Simulation summary

1. gas-phase dissociative ionization e⁻ + Pd(allyl)(OH) → Pd(allyl)⁺ + OH + 2 e⁻: PBE0-D3(BJ)//ωB97X-D3(BJ) (remark: not checked against measurements) thermochemical reaction threshold ΔE(0 K) 9.65 eV
2. gas-phase dissociative electron attachment e⁻ + Sn(OtBu)2 → Sn(OtBu) + OtBu⁻: PBE0-D3(BJ)//ωB97X-D3(BJ) (remark: not checked against measurements) thermochemical reaction threshold ΔE(0 K) 1.75 eV
3. gas-phase dissociative electron attachment e⁻ + AlHMeCl → AlHCl⁻ + CH3: ωB97M-V//ωB97X-D3(BJ) (remark: not checked against measurements) thermochemical reaction threshold ΔE(0 K) 1.97 eV
4. the gas-phase dissociative ionization e⁻ + InCl2(dmp) → InCl2⁺ + dmp + 2 e⁻, dmp: 3-dimethylaminopropyl: PBE0-D3(BJ)//ωB97X-D3(BJ) (remark: not checked against measurements) thermochemical reaction threshold ΔE(0 K) 11.53 eV
5. gas-phase dissociative ionization e⁻ + MgH(OMe) → MgH⁺ + OCH3 + 2 e⁻: B2GP-PLYP-D3(BJ)//ωB97X-D3(BJ) (remark: not checked against measurements) thermochemical reaction threshold ΔE(0 K) 11.14 eV
6. the gas-phase dissociative electron attachment e⁻ + BH2(NHtBu) → BH2⁻ + NHtBu: CCSD(T)//ωB97X-D3(BJ) (remark: not checked against measurements; a ground state's spin is unsure) thermochemical reaction threshold ΔE(0 K) 5.58 eV
7. gas-phase dissociative attachment (e + AlH(CF3) → CF3⁻ + AlH): PBE0-D3(BJ)//ωB97X-D3(BJ) (remark: not checked against measurements) thermochemical reaction threshold ΔE(0 K) 0.39 eV
8. the gas-phase dissociative ionization e⁻ + CI4 → CI3⁺ + I + 2 e⁻: PBE0-D3(BJ)//ωB97X-D3(BJ) thermochemical reaction threshold ΔE(0 K) 8.99 eV
9. reaction Se(SiH3)2(g) + e⁻ → Se(SiH3)(g) + SiH3⁺(g) + 2e⁻: r²SCAN-D4//ωB97X-D3(BJ) (remark: not checked against measurements) thermochemical reaction threshold ΔE(0 K) 11.46 eV
10. the gas-phase dissociative electron attachment e⁻ + B2Cl4 → BCl2⁻ + BCl2, parent molecule: diboron tetrachloride: r²SCAN-D4//ωB97X-D3(BJ) (remark: not checked against measurements) thermochemical reaction threshold ΔE(0 K) 2.85 eV
11. the gas-phase dissociative electron attachment e⁻ + TaCl5(py) → TaCl5⁻ + pyridine, py: pyridine: r²SCAN-D4//ωB97X-D3(BJ) (remark: not checked against measurements) thermochemical reaction threshold ΔE(0 K) -1.11 eV
12. the gas-phase dissociative ionization e⁻ + AlH(NiPr2) → AlH + NiPr2⁺ (rearranged) + 2 e⁻: B2GP-PLYP-D3(BJ)//ωB97X-D3(BJ) (remark: not checked against measurements) thermochemical reaction threshold ΔE(0 K) 7.54 eV